DFT results

diamond cubic Si [Fd-3m], Co migration by the interstitial mechanism, path: the lowest for long-range travel, charge +1 by DFT (PBEsol) => barrier height for migration 0.37 eV
diffusion of the interstitial C along the Σ5 (310)[001] symmetric tilt grain boundary in CsCl-type NiAl by RPBE (remark: not checked against measurements) => barrier height for diffusive migration along [001] 0.42 eV, barrier height for diffusive migration along [1-30] 1.53 eV, minimum migration barrier over directions, relative to the bulk value 0.01 eV, migration barrier in the easiest direction minus the bulk's, plus the segregation energy -1.56 eV
cubic PtAl2 [Fm-3m], Pt–vacancy pair on the Al sublattice by RPBE (remark: the same calculation in r2SCAN missed its lab check on diffusion in compounds; its lowest form is 2 × Al vacancy plus Pt interstitial; a lower path may exist) => barrier height for migration 1.44 eV, activation energy for diffusion (formation + migration), stoichiometric crystal at 300 °C 5.01 eV, migration energy referenced to the lowest-energy metastable state on the migration path 0.78 eV
monoclinic HfO2 [P2_1/c], vacancy-mediated tin diffusion on the hafnium sublattice, path: the lowest for long-range travel along one line, charge -4 by HSE06 hybrid DFT (remark: not checked against measurements) => barrier height for migration 2.84 eV
orthorhombic NiSi [Pnma], diffusion of interstitial platinum, b is the shortest and c the longest lattice vector by optB86b-vdW on r2SCAN geometries (remark: not checked against measurements) => energy barrier for migration parallel to [010] 2.72 eV, barrier to migration parallel to the (100) plane 2.92 eV, activation energy for migration in three dimensions 2.98 eV, formation energy of the highest transition state for Pt migration, referenced to bulk Pt 3.21 eV, energy of the true interstitial relative to the lowest-energy configuration, in which it occupies a host site 1.80 eV, migration barrier for purely interstitial diffusion, without occupying a host lattice site 0.98 eV
Si adatom on TiSi2(130) (C49 structure, Si/Ti termination), lowest-energy termination, no surface reconstruction by RPBE (remark: the same calculation in r2SCAN missed its lab check on pure metals' adatoms; a lower path may exist; uses lower magnetic states in which it wasn't relaxed; this ideal face wouldn't be stable in equilibrium) => diffusion barrier Em perpendicular to [001] 0.82 eV
trigonal Ta2N [P-31m], diffusion of interstitial ruthenium by HSE06 on r2SCAN geometries (remark: not checked against measurements; a lower, disordered structure isn't counted; a hybrid on so coarse a k-mesh is unreliable in a metal) => barrier to migration parallel to the (001) plane 0.72 eV
tetragonal TiAlN2 [I4_1/amd], vacancy-mediated platinum diffusion, ordered compound, not a random alloy, X_N–V_N pair (X = migrating atom) by RPBE on r2SCAN geometries (remark: not checked against measurements; activation energies built on it missed their lab check) => barrier to migration parallel to the (001) plane 3.45 eV, upper-bound activation energy for migration in three dimensions 3.56 eV, peak energy of the highest impurity–vacancy exchange step, measured from the most strongly bound impurity–vacancy pair 1.50 eV